DFT results

Within MPB, on r2SCAN with the gap of G0W0@r2SCAN, LaB3O6 in #146 (gap: G0W0) is found to have a lower wavelength bound of a waveguide's anomalous-dispersion regime of 442 nm.